First-principles data

[r²SCAN] F-substituted O site in an a-SiO2 stack with Ru(0001) electrodes on both sides and 1.1 more O per square nanometre, 2.4 Å from the outermost electrode layer at interface 1, site with 1 Ru + 1 Si nearest neighbours, areal density 10.5×10¹³ cm⁻² (remark: one site in one model): number of Bader electrons that the electrode gains from the defect = 0.47, length of the F atom's shortest bond, to Si = 1.61 Å, Bader charge of the F atom = -0.88 e
[r²SCAN + a Boltzmann size-effect model] antifluorite Rh2As, (110) single crystal, transport along [1-10], fully diffuse surface scattering (p = 0) (remark: not checked against measurements; its bulk resistivity comes from a calculation that missed its lab check): square-wire resistivity at 295 K (5 nm wide) = 25.9 μΩ cm, square-wire resistivity at 295 K (10 nm wide) = 15.0 μΩ cm, square-wire resistivity at 295 K (20 nm wide) = 9.55 μΩ cm
[CCSD(T)//ωB97X-D3(BJ)] gaseous MnCl3, name: manganese trichloride (remark: not checked against measurements): vertical ionization energy = 11.22 eV, adiabatic ionization energy (the cation is rearranged) = 10.30 eV, vertical electron affinity = 4.08 eV, adiabatic electron affinity = 4.79 eV
[ωB97M-V//ωB97X-D3(BJ)] the gas-phase dissociation SbCl⁺ → Sb⁺ + Cl (remark: not checked against measurements; an atom's spin-orbit lowering may be too small): dissociation energy at 0 K = 3.39 eV
[LAK on r²SCAN geometries] amorphous indium gallium zinc oxide with an atomic ratio of In:Ga:Zn = 1:1:2, O atom (bonded to 2 In and 2 Zn; 3.35 Å from the defect) at interstitial H (charge -1; as H on metal; nearest metals Ga at 1.7 Å, In at 1.9 Å, Zn at 2.7 Å, In at 3.1 Å and Zn at 3.2 Å) (remark: such values missed their lab check; a learned potential made the glass; usually not the lowest form at this charge): quadrupole coupling C_Q of ¹⁷O = -1.72 MHz
[PBE0-D3(BJ)//ωB97X-D3(BJ)] gas-phase dissociative electron attachment e⁻ + MeCH=NH → CH3CNH + H⁻, parent molecule: ethanimine (remark: not checked against measurements): thermochemical threshold energy at 0 K = 3.31 eV
[DD-RSH-CAM] HfZrO4 (space group Cmmm, no. 65), fluorine replacing oxygen, Wyckoff site 4g with 1 Hf and 2 Zr neighbors at an average distance of 2.10 Å (remark: a lower state may be missing; the carriers may be the host's own; a charge may not be stable; this method missed its lab check): transition level above valence band (0/-1) = 6.16 eV, transition level below conduction band (0/-1) = 0.29 eV
[PBE0-D3(BJ)/SMD//B3LYP-D4 with no outer waters] aqueous ligand exchange reaction [Sn(OH)6]²⁻ + H3PO4 → [Sn(HPO4)(OH)4(H2O)]²⁻ + H2O, ligand, in any protonation state: phosphate (remark: not checked against measurements, and ωB97M-V/SMD's mean absolute error on binding constants is 8.1 log units): log10 of the equilibrium constant at 25 °C = 18.8
[HSE06 ΔSCF on r²SCAN+rVV10 geometries] α-cristobalite SiO2(101) with 4.9 single silanols per nm², C atom (in a molecule with no bond to the surface; bonded to 3 C and Ru; one of 3 alike) of intact adsorbed (2,4-dimethylpentadienyl)(ethylcyclopentadienyl)ruthenium, coverage 0.61 per nm² (remark: not checked against measurements): core-level C 1s binding-energy shift (relative to C bonded to 3 C and Ru in gaseous Ru(EtCp)(dmpd), 1.43, 1.43, 1.50 and 2.15 Å from its heavy neighbours) = 0.22 eV
[r²SCAN-D4//ωB97X-D3(BJ)] gas-phase dissociation WF6(PMe3) → WF5(PMe3) + F (remark: not checked against measurements): bond dissociation energy at 0 K = 4.36 eV
[HSE06] 2H-AlN, chlorine replacing nitrogen, lowest-energy structure taken separately for each charge (remark: not checked against measurements): lowest principal value of the elastic dipole (positive if it expands the crystal) (charge +2, Fermi level at the valence band top) = 10.2 eV, middle principal value of the elastic dipole (positive if it expands the crystal) (charge +2, Fermi level at the valence band top) = 10.2 eV, highest principal value of the elastic dipole (positive if it expands the crystal) (charge +2, Fermi level at the valence band top) = 24.7 eV
[LDA] wurtzite AlN alloyed with Li and P at 12.5% and 12.5% of the cation sites, respectively, unstressed single-domain crystal, disorder represented by a single Al36Li6P6N48 quasirandom cell (remark: the same calculation in r2SCAN+rVV10 missed its lab check): piezoelectric constant d33 = 11.2 pm/V, piezoelectric constant d31 = -4.4 pm/V, piezoelectric constant d15 = -4.3 pm/V, piezoelectric constant d33,f of a clamped film (along c) = 7.41 pm/V